Simulation summary

rhombohedral Ag4Sb4Se7S [R3m] by GGA-PBEsol -> cell volume per atom 22 Å³/atom
trigonal SnSi3 [P3m1] by r²SCAN -> ρ_calc 3.590 g/cm3, mean NN distance 2.437 Å, cell length a 4.025 Å, lattice parameter c 13.38 Å, mean distance between the tin site and the 4 closest atoms 2.544 Å
trigonal SnPtTe4 [P-3m1] by r2SCAN+rVV10 -> DOS within ~0.2 eV of EF 0.425 states/eV per atom
Pb2SbBr [P4/mmm] by PET-MAD-S 1.6 (machine-learned potential) -> single-crystal elastic constant C44 0.68 GPa